First-principles data

According to RPBE//r²SCAN+rVV10, the reaction C6H17N2Si* + H2 → SiMe2(NMe2)2 + H* at a full inhibitor layer of bis(dimethylamino)dimethylsilane (bound by SiMe2(NMe2)2 → SiC6H17N2* + ½ H2; 2.0 per nm²) on bare Mo(110) (1.54 nm² cell) (remark: r2SCAN+rVV10 missed its lab check on layers' densities and losses) has a reaction energy from the separated reactants to the adsorbed products of -0.29 eV, a net reaction energy with reactants and products at infinite separation of -2.47 eV and a ΔE_des (gaseous product) of -2.18 eV.

At the rev-vdW-DF2 level, the conversion of surface-bound CH2C(CH2)CH2O to tmm and atomic oxygen adsorbates on ruthenium (0001) (tmm: trimethylenemethane) (remark: not checked against measurements) shows a ΔEr (each adsorbed species calculated separately) of -1.19 eV.